Simulation summary

At the DD-r2SCAN level, Zn_Ga in beta-Ga2O3 (C2/m, #12) (on the Ga site with 4 O neighbours at a mean 1.84 Å, net spin 1 μB at charge 0 and 0 μB at charge -1, in a metastable form at charge -1) shows a mass-weighted displacement ΔQ between the charge states (0/-1) of 2.84 amu^½ Å and a largest displacement of an atom between the charge states (0/-1) of 0.21 Å.

According to DD-r2SCAN, the Sn_Hf–Li_i center in monoclinic HfO2 (net spin 1 μB at charge 0 and 0 μB at charge -1, in a metastable form at charge 0) (remark: one charge is never the lowest (negative U)) has a mass-weighted displacement ΔQ between the charge states (0/-1) of 2.15 amu^½ Å and a largest displacement of an atom between the charge states (0/-1) of 0.21 Å.